Q: What does r2SCAN+rVV10 give for Au4InSb3 (Cmmm, No. 65)?
A: The ratio of the two largest principal plasma energies (smaller/larger) is 0.94, the solar absorptance of a flat surface is 16 %, the visible light transmission (VLT) at 10 nm film thickness is 15 %, the quasi-static Q_LSPR (−ε1/ε2) at 633 nm is 1.29, the optical reflectivity at a wavelength of 633 nm is 80 % and the variation of reflectance R with polarisation at 633 nm is 3 points.

Q: What does r2SCAN meta-GGA give for PuRh2Si2 (I4/mmm, No. 139)?
A: The ratio of the two largest principal plasma energies (smaller/larger) is 0.93, the solar absorptance of a flat surface is 44 %, the visible light transmission (VLT) at 10 nm film thickness is 28 %, the quasi-static Q_LSPR (−ε1/ε2) at 633 nm is 0.18, the optical reflectivity at a wavelength of 633 nm is 57 % and the variation of reflectance R with polarisation at 633 nm is 10 points.

Task: estimate the r2SCAN meta-GGA result for ZrNbCu (P4/nmm, No. 129).
Answer: ratio of the two largest principal plasma energies (smaller/larger) 1, solar absorptance of a flat surface 40 %, visible light transmission (VLT) at 200 nm film thickness 0.00 %, quasi-static Q_LSPR (−ε1/ε2) at 555 nm 0.00, optical reflectivity at a wavelength of 555 nm 55 % and variation of reflectance R with polarisation at 555 nm 3 points

Task: estimate the r2SCAN meta-GGA result for Hf2ZrCo2Si3 (Cmcm, No. 63).
Answer: ratio of the two largest principal plasma energies (smaller/larger) 0.92, solar absorptance of a flat surface 49 %, visible light transmission (VLT) at 10 nm film thickness 26 %, quasi-static Q_LSPR (−ε1/ε2) at 633 nm 0.00, optical reflectivity at a wavelength of 633 nm 49 % and variation of reflectance R with polarisation at 633 nm 8 points